Computed values

r2SCAN+rVV10 predicts that amorphous Ge21P9Se70 (remark: a learned potential made the glass; this method failed its lab check; its conductivities tend to be low) has a thermal conductivity (Allen-Feldman, 300 K) of 0.141 W/m·K and a coefficient of thermal diffusivity at 300 K of 0.111 mm²/s. r2SCAN+rVV10 predicts that amorphous As20Sb11Te69 (remark: a learned potential made the glass; this method failed its lab check; its conductivities tend to be low) has a thermal conductivity (Allen-Feldman, 300 K) of 0.140 W/m·K and a coefficient of thermal diffusivity at 300 K of 0.119 mm²/s.